Simulation summary

Task: estimate the transition-state theory on ωB97M-V//r2SCAN+rVV10 result for H2O adsorbed on a full inhibitor layer of butyltrihydroxysilane (bound by Si(nBu)(OH)3 + OH* → SiC4H11O3* + H2O; 4.2 per nm²) on a-HfO2 with an OH site density of 6.7 sites/nm² (simulation cell cross-section 1.19 nm²) (remark: r2SCAN+rVV10 missed its lab check on layers' densities and losses; one patch of a glass that a learned potential made; the reference surface relaxed to a lower form).
Answer: Arrhenius activation energy of molecular desorption (250 °C) 0.74 eV, log10 of the rate constant of molecular desorption in s⁻¹ (150 °C) 7.5, log10 of the rate constant of molecular desorption in s⁻¹ (250 °C) 9.2, log10 of the rate constant of molecular desorption in s⁻¹ (350 °C) 10.4 and log10 of the rate constant of molecular desorption in s⁻¹ (450 °C) 11.2

Task: estimate the transition-state theory on ωB97M-V//r2SCAN+rVV10 result for tris(cyclopentadienyl)lanthanum adsorbed on a full inhibitor layer of (dimethylamino)trimethylsilane (bound by SiMe3(NMe2) + H* → SiC3H9* + C2H7N; 2.8 per nm²) on a-SiO2 with an OH site density of 4.1 sites/nm² (simulation cell cross-section 1.45 nm²) (remark: not checked against measurements; one patch of a glass that a learned potential made; the slab has a lower form; with estimated vibrations).
Answer: Arrhenius activation energy of molecular desorption (250 °C) 0.88 eV, log10 of the rate constant of molecular desorption in s⁻¹ (150 °C) 7.0, log10 of the rate constant of molecular desorption in s⁻¹ (250 °C) 9.1 and log10 of the rate constant of molecular desorption in s⁻¹ (350 °C) 10.4